{"formula": "WMoRhPt", "sg": "Pmmm, #47", "xc": "r²SCAN", "ratio of absorption cross-section to particle volume for a small sphere suspended in water at wavelengths of 400 to 700 nm [μm²/μm³]": 8.3, "ratio of absorption cross-section to particle volume for a small sphere suspended in water at wavelengths of 700 to 1350 nm [μm²/μm³]": 3.3}
{"formula": "Ca₃Ga₂Si₂", "sg": "Immm, #71", "xc": "r²SCAN", "ratio of absorption cross-section to particle volume for a small sphere suspended in water at wavelengths of 400 to 700 nm [μm²/μm³]": 11, "ratio of absorption cross-section to particle volume for a small sphere suspended in water at wavelengths of 700 to 1350 nm [μm²/μm³]": 6.0}